At the HSE06 level, Co_Mn in F5MnSr (C2/c, #15) (1 in 4) (remark: not the ground state; doubtful) shows a calculated max. energy gap near EF of 2.170 eV.
According to HSE06, Mg5MnS6 (C2/m, #12) has a calculated max. energy gap near EF of 3.028 eV, a calculated HOMO-LUMO energy gap ΔEHL of 3.028 eV and a largest local magnetic moment (spin contribution) of 4.572 μ_B.
According to HSE06, O_S (4-fold site) in S2SnZn (P63mc, #186) (25% O) has a calculated max. energy gap near EF of 1.350 eV and a calculated HOMO-LUMO energy gap ΔEHL of 1.350 eV.
At the r²SCAN level, Bi2O7Sr2 (Imma, #74) shows a calculated max. energy gap near EF of 0.795 eV and a calculated HOMO-LUMO energy gap ΔEHL of 0.795 eV.
According to PBEsol, As2BaLi4 (R-3m, #166) has a calculated max. energy gap near EF of 0.590 eV and a calculated HOMO-LUMO energy gap ΔEHL of 0.590 eV.
At the r²SCAN+D3(BJ) level, Te_Se (site 2 of 5) in ordered Cd0.5Zn0.5S0.375Se0.625 (P3m1, #156) (1 in 15) shows a calculated max. energy gap near EF of 1.079 eV and a calculated HOMO-LUMO energy gap ΔEHL of 1.079 eV.
At the HSE06 level, neutral V_S (next to 4 Zn) in ordered Cd0.2Zn0.8S0.4Te0.6 (Cm, #8) (30-atom cell) shows a calculated max. energy gap near EF of 1.699 eV and a calculated HOMO-LUMO energy gap ΔEHL of 1.699 eV.
According to HSE06, Bi_Cd in CdF7RbZr (Cmcm, #63) (1 in 4) has a calculated max. energy gap near EF of 4.351 eV, a calculated HOMO-LUMO energy gap ΔEHL of 2.127 eV, a total spin magnetic moment of the cell of 1 μ_B and a largest local magnetic moment (spin contribution) of 0.246 μ_B.
At the HSE06 level, a neutral Te-on-Ga antisite (next to 1 In, 1 Se and 2 Te) in a sheet of In6Ga2TeSe7 (32-atom cell) shows a calculated max. energy gap near EF of 1.200 eV, a calculated HOMO-LUMO energy gap ΔEHL of 1.200 eV, a total spin magnetic moment of the cell of 1 μ_B and a largest local magnetic moment (spin contribution) of 0.313 μ_B.
At the DD-RSH-CAM level, neutral V_Sc (site 2 of 2) in La3O6Sc (R-3, #148) (40-atom cell) shows a calculated max. energy gap near EF of 4.613 eV, a calculated HOMO-LUMO energy gap ΔEHL of 1.270 eV, a total spin magnetic moment of the cell of 3 μ_B and a largest local magnetic moment (spin contribution) of 0.518 μ_B.
At the HSE06 level, P substituting for N (site 3 of 4) in Sc6GaN7 (I4/mmm) (7.14% P) (remark: doubtful: the run may have ended in a false, metastable or unconverged electronic or spin state) shows a calculated max. energy gap near EF of 0.390 eV and a calculated HOMO-LUMO energy gap ΔEHL of 0.390 eV.
According to r²SCAN, ordered In0.25Ga0.75P (Amm2, #38) has a calculated max. energy gap near EF of 1.482 eV and a calculated HOMO-LUMO energy gap ΔEHL of 1.482 eV.